First-principles data

crystal	space group	case	theory	remark	electron effective mass m* [m₀]
Al$_{4}$O$_{8}$Si	No. 12	-	DFT-PBEsol	-	0.39
Ga3Al2P3As2	R3m	-	DFT-PBE	doubtful	0.38
AlIn2Ga3N6	C2/m	-	DFT-PBE	doubtful	0.25
GaInTe$_{4}$Zn	No. 82	-	DFT-PBE	-	0.10
B1 magnesium sulfide	-	-	DFT-PBE	-	0.34
ordered Sn$_{0.5}$Si$_{0.25}$Ge$_{0.25}$O$_{2}$	No. 1	-	mBJ	-	0.63
ordered Hf$_{0.75}$Ti$_{0.25}$O$_{2}$	No. 71	-	r²SCAN+rVV10	doubtful	1.47
ordered Pb$_{2}$Mo$_{0.5}$W$_{0.5}$O$_{5}$	No. 8	-	DFT-PBEsol	-	1.21
Ga$_{2}$In$_{4}$Se$_{5}$Te	No. 8	-	r²SCAN+rVV10	-	0.12
InAlO3	Cm	-	vdW-DF-C09	-	0.24
ordered Ga$_{0.5}$Al$_{0.5}$P$_{0.75}$As$_{0.25}$	No. 8	-	DFT-PBE	doubtful	0.12
ordered MgTe$_{0.25}$S$_{0.75}$	No. 221	-	DFT-PBEsol	-	0.29
C$_{2}$SiZr	No. 160	-	optB88-vdW	-	0.48
C$_{6}$Hf$_{2}$Si$_{3}$Ti	No. 8	-	mBJ	doubtful	0.96
KLaZrTiO6	I-4	-	AM05	-	1.42
S$_{5}$SeW$_{3}$	No. 8	two-dimensional (2D) nanosheet, 2 layers thick	DFT-PBE	-	0.31
ordered SiSe$_{0.5}$S$_{1.5}$	No. 8	-	PBE+D3(BJ)	-	0.89
Ge$_{2}$O$_{4}$S$_{2}$Sn	No. 1	-	DFT-PBEsol	-	0.32
In4TeSeS2	Cm	-	vdW-DF-cx	-	0.10
Sn2PtS2Se4	Cm	-	vdW-DF-cx	doubtful: the gap is so narrow that the bands may be inverted	0.34
CGe$_{2}$O$_{2}$	No. 119	two-dimensional (2D) nanosheet, 1L	PBE+D3	-	0.32
ordered In$_{0.3}$Ga$_{0.3}$Al$_{0.4}$Sb	No. 6	-	PBE+D3	doubtful: the gap is so narrow that the bands may be inverted	0.03
Br$_{6}$CsK$_{2}$Rb$_{3}$	No. 65	-	DFT-PBE	-	0.34
ordered W$_{0.5}$Mo$_{0.5}$SeTe	-	two-dimensional (2D) nanosheet	DFT-PBEsol	-	0.46